clean Si(100)-p(2×2) with buckled dimers, one impact of a neutral 75 eV Ar atom, 0 K slab, normal-incidence trajectory whose line lies 1.79 Å from one Si at the top and 0.84 Å from another Si 1.4 Å under the top; r2SCAN molecular dynamics (remark: not checked against measurements; the slab is thin for this impact; not converged with the k-mesh; one trajectory, not a mean); number of the slab's original bonds that stay broken between surviving atoms after relaxing 29; newly formed bond count in the slab among the atoms that remain, after relaxation 43
adsorbed Mn monomer on compressively strained Cu(111) (3%, biaxial); GGA-PBEsol (remark: the same calculation in r2SCAN+rVV10 missed its lab check on metal adatoms); adsorption energy referenced to the isolated gas-phase atom (negative if bound) -2.780 eV
AlN(10-10), with one OH on each top Al and one H on each top N, those unreacted O-H bonds that were held in place (2 per cell) around the step O-H* + MoO2Cl2 → O-MoO2Cl* + HCl, 0.9 nm² cell; finite-field PBEsol (remark: not checked against measurements; each bond is taken as a local mode); pre-reaction IR intensity summed over their stretching modes, with the field perpendicular to the surface 21 km/mol
c-boron nitride, B self-interstitial, total magnetic moment 0 μB for q = +1 and 1 μB for q = 0, metastable configuration at q = 0; HSE (remark: other motions may carry the capture; such barriers missed their lab check, and real ones can be far lower); Marcus activation energy for electron capture by the defect in charge state +1 0.18 eV
Ru(0001), with a quarter layer of O in hcp hollows (2×2), band of the antisymmetric C-H stretch of CH3 bonded to N (the 2nd highest in wavenumber of 3 such; 2 modes per cell) at the reacting site after the step Hf(NMe2)4 → Hf(NMe2)3* + NMe2*, A$_{cell}$ = 1.0 nm²; GGA-PBEsol (remark: not checked against measurements; the product may have lower forms); infrared intensity per cell for polarization perpendicular to the surface 8.8 km/mol
reaction of Cu(iPr-amd) with H in the gas phase to form Cu(CH$_{3}$CH(CH$_{3}$)NC(CH$_{2}$)NCH(CH$_{3}$)CH$_{3}$) + H$_{2}$, iPr-amd: N,N'-diisopropylacetamidinate; ωB97X-D3(BJ); S(products) − S(reactants) at 298 K and 1 bar 16.5 J/(mol K)
a Si dangling bond (backed by three C) near the interface of Al2O3 on 4H-SiC(0001), 0.9 Å into the 4H-SiC from interface 1, the Si face, (0001), of 4H-SiC against Al2O3, total charge -1, reaction: among the atoms of Si-H + H in a bond of the channel, a step that breaks C-H, Si-H, O-Al and Al-O and forms Si-C, Si-H, O-Al, Al-O, Al-H, Al-O, O-Al and Al-H; HISS (remark: one path at one site in one model; a more direct path may be much lower; more than one step, with one saddle converged; not checked against measurements); energy of the transition state relative to the neutral dangling bond alone, H2 in the gas and an electron at the conduction edge of 4H-SiC 2.46 eV
hydroxylated monoclinic HfO2(-111), with 2.3 terminal OH and 2.3 bridging OH per nm², Cl atom (bonded to Hf; accepting an H bond from O) of intact adsorbed HfCp2Cl2, coverage 0.76 per nm²; PBEsol ΔSCF on r2SCAN+rVV10 geometries (remark: its lab check passed, but had no case like this); Cl 2p3/2 core ionization energy (relative to the vacuum level of the surface with no adsorbate, calibrated using one experimental peak) 203.34 eV
Ge(100)-(2×1), with one SH and one H on each dimer, and every SH on the same side of the row, reaction S-H* + Si2Cl6 → S-Si(SiCl3)Cl2* + HCl (first ligand exchange; SiCl3 = trichlorosilyl), 1.28 nm² cell; transition-state theory on r2SCAN+rVV10 (remark: this method missed its lab check on barriers); base-10 logarithm of the rate constant (s⁻¹) at 300 °C, with the adsorbed state as the initial state 4.0; base-10 logarithm of the rate constant (s⁻¹) at 400 °C, with the adsorbed state as the initial state 5.2
ZnO in the P63mc structure containing 5.9×10²⁰ vanadium impurities per cubic centimeter on 1.39% of the zinc lattice positions, non-SOC calculation, ordered array of neutral impurities, host at its undoped r2SCAN lattice constants; TASK on r2SCAN geometries (remark: not checked against measurements); doped-to-undoped band velocity ratio at the Fermi surface, corrected for supercell band folding 0.97; spectral weight of the unfolded band at the Fermi surface 96 %; V-projected weight of the band at E$_{F}$ 2.4 %; band weight on replaced host atom (undoped, at FS) 0.7 %
amorphous Ga-Zn mixed oxide with a molar Ga-to-Zn ratio of 1:2, O atom (bonded to 2 Ga and 1 Zn; to 2 Ga and 2 Zn without the defect; 2.97 Å from the defect) at an O vacancy holding one H (charge -1; as H on metal; the missing O was bonded to 1 Ga and 3 Zn; nearest metals Ga at 1.7 Å, Zn at 1.9 Å, Zn at 2.1 Å, Zn at 2.3 Å and Ga at 3.5 Å); LAK on r2SCAN geometries (remark: such values missed their lab check; a learned potential made the glass; metals trap two of the electrons, and in HSE06 such forms are almost never as stable as charge +1); nuclear quadrupole coupling constant C_Q of ¹⁷O 3.65 MHz
parallel bilayer of Bi2Se3 in AbCaB CaBcA stacking, site letters run upward through the stack, cations lowercase and anions uppercase; DFT-LDA (remark: not checked against measurements); calculated band gap 0.39 eV